Within HSE06, CaSnO3 in Pnma is found to have a net spin moment of 0.00 μ_B/atom.
niobium-germanium (010) in #1 was studied in r2SCAN, where its γ_surf equals 2.14 J/m^2.
Within r²SCAN+rVV10, Ba2Sr2ZrW3O6N6 in #166 is found to have a cell volume per atom of 13.2 Å^3/atom.
Within r²SCAN+rVV10, Fe2SnSe5 in #14 is found to have a crystallographic density Dx of 6.78 g/cm³, a ΔE vs. competing phases of 84 meV per atom and an atomisation energy per atom of 3.67 eV atom⁻¹.
Within HSE06 with spin-orbit coupling where it matters, averaged at 300 K, over all directions, ZnBeTe2 in I-42d is found to have a direction-averaged hole mass from HSE06 of 0.42 m_0.
Within HSE06, ordered MnTe0.0625S0.9375 in #217 is found to have a net spin moment of 0.00 μ_B/atom.
La3BiO3 in #58 was studied in r2SCAN, where its cell volume per atom equals 22.5 Å^3/atom.
ScCo16Si15 in #146 was studied in r2SCAN, where its cell volume per atom equals 10.8 Å^3/atom.
Pt3Ga2Si4 in P-3m1 was studied in r2SCAN, where its cell volume per atom equals 16.3 Å^3/atom.
ordered Mg0.5Zn0.5Se in #115 was studied in r2SCAN, where its ΔHf equals -1.15 eV atom⁻¹.
Within r²SCAN+rVV10, Ag10GaAl5F28 in #2 is found to have a crystallographic density Dx of 5.56 g/cm³, a ΔE vs. competing phases of 6 meV per atom and an atomisation energy per atom of 4.37 eV atom⁻¹.
PbF3 in #13 was studied in HSE06+D3, where its calculated minimum direct band gap equals 3.57 eV, its calculated energy gap including spin-orbit interaction equals 3.38 eV, its crystallographic density Dx equals 7.86 g/cm³ and its ΔE vs. competing phases equals 7 meV per atom.
InRhO4 in P21/c was studied in r2SCAN, where its ΔHf equals -1.12 eV atom⁻¹.
Within r²SCAN+rVV10, Bi2Ti3O9 in #46 is found to have a net spin moment of 0.00 μ_B/atom.
Within r2SCAN, GaSi22O44(AsO4) in #5 is found to have a self-trapping energy for holes of 1.18 eV and a self-trapped hole (STH) level above Ev of 2.68 eV.
Within DD-r²SCANH with spin-orbit coupling, LiCu2TaSe4 in P-42m is found to have a calculated bandgap of 2.87 eV.
Within HSE06, calcium hafnate in #161 is found to have a calculated bandgap of 6.40 eV.
Within r2SCAN, Sn6SiO8 in #186 is found to have a ΔHf of -1.68 eV atom⁻¹.
GaAl6Sb7 in I-4m2 was studied in HSE06 with spin-orbit coupling, where its calculated bandgap equals 1.36 eV.
Rb2CdZnH2Te2 in #11 was studied in r²SCAN+rVV10, where its B0 equals 14 GPa.
La2NiRuGe2 in #115 was studied in r2SCAN (remark: the magnetic order is undecided), where its net spin moment equals 0.09 μ_B/atom.
Within r2SCAN, Ba2LaSc2O6 in I4/mmm (remark: the magnetic order is undecided) is found to have a net spin moment of 0.06 μ_B/atom.
Hf8Cd2Al2N5 in #156 was studied in PBEsol, for its lowest face, where its specific surface energy equals 0.85 J/m^2 and its Φ equals 4.44 eV.
Within r²SCANh, KMgAlH6 in #163 is found to have a cell volume per atom of 13.1 Å^3/atom.